Computed values

crystal & space group & system & theory & remark & result \\
\hline
NiAs (nickel arsenide) & - & thin (11-20)-oriented layer, about 7 Å thick, with Fe for the outermost Ni & DFT (PBEsol) & - & DOS near E_F (about ±0.2 eV) 0.755 states/eV per atom; spin polarisation of the electronic states near the Fermi level -23.05 %; maximum atom-resolved spin moment 1.517 μB \\
Sr4In2PN & Amm2 & (010) surface, 5.9 Å film & DFT (PBE) & - & DOS near E_F (about ±0.2 eV) 0.684 states/eV per atom \\
HfPdBi & I4mm & (110) facet, 11.9 Å film & DFT (PBE) & - & DOS near E_F (about ±0.2 eV) 0.721 states/eV per atom \\
Fe₂CoNi & Imm2 & (100) facet, 3.7 Å film & DFT (PBE) & - & DOS near E_F (about ±0.2 eV) 1.104 states/eV per atom; spin polarisation of the electronic states near the Fermi level -68.73 %; maximum atom-resolved spin moment 2.953 μB \\
TaNiSi & F-43m & (110) facet, 7.9 Å film & DFT (PBE) & - & DOS near E_F (about ±0.2 eV) 0.412 states/eV per atom \\
NaBi & - & thin (110)-oriented layer, about 12 Å thick ({100} on the underlying cubic axes) & DFT (PBEsol) & doubtful & DOS near E_F (about ±0.2 eV) 0.638 states/eV per atom \\
rhombohedral Bi & R-3m & (11-20) surface, 13.7 Å film & DFT (PBE) & - & DOS near E_F (about ±0.2 eV) 0.284 states/eV per atom \\
CoAgAl₂ & P4/mmm & - & DFT-LDA & - & DOS near E_F (about ±0.2 eV) 0.464 states/eV per atom; average v_F 5.066 10⁵ m/s; spin polarisation of the electronic states near the Fermi level -4.08 %; maximum atom-resolved spin moment 0.365 μB \\